First-principles data

tetragonal ordered RbNa0.5Li0.5Se (P-4m2, #115) by r2SCAN => harmonic average of the effective mass of holes over crystal directions 1.137 m_0
BaTaNO2 (P4mm) by LDA => harmonic average of the effective mass of holes over crystal directions 0.468 m_0
tetragonal TiSi4C5 (I-4m2, #119) by mBJ (remark: doubtful) => harmonic average of the effective mass of holes over crystal directions 0.666 m_0
cubic K2BiIO6 (Fm-3m, #225) by LDA (remark: doubtful) => harmonic average of the effective mass of holes over crystal directions 0.651 m_0
tetragonal ordered Cs0.5Rb1.5Se (P-4m2, #115) by rMS-RPBEl => harmonic average of the effective mass of holes over crystal directions 2.816 m_0
tetragonal ordered Mg0.2Cd0.8Te (I-4, #82) by r2SCAN => harmonic average of the effective mass of holes over crystal directions 0.268 m_0
orthorhombic BiSbOSe2 (Cmc2_1, #36) by vdW-DF2 (remark: doubtful: it relaxed to a cell whose proportions differ from the given one's by over 8%) => harmonic average of the effective mass of holes over crystal directions 0.653 m_0, formation energy referenced to the Cmc21 phases of Bi2OSe2 and Sb2OSe2 33.57 meV atom⁻¹
trigonal SrCa2Sb2 (P-3m1, #164) by PBEsol => harmonic average of the effective mass of holes over crystal directions 0.410 m_0, shear modulus (VRH average) 17.13 GPa, modulus of elasticity (Hill average) 43.70 GPa, elastic tensor component C11 59.75 GPa, elastic tensor component C12 27.06 GPa